ωB97X-D3(BJ) run on the gas-phase protolysis CuI + (CH3)3CNH2 → Cu((CH3)3CNH) + HI finished: Cu-I distance (reacting bond in the first reactant) = 2.37 Å, Cu-I Mayer bond order (reacting bond in the first reactant) = 1.04, Hirshfeld charge on the Cu in the first reactant = 0.36 e, H-N distance (reacting bond in the second reactant) = 1.02 Å, H-N Mayer bond order (reacting bond in the second reactant) = 0.99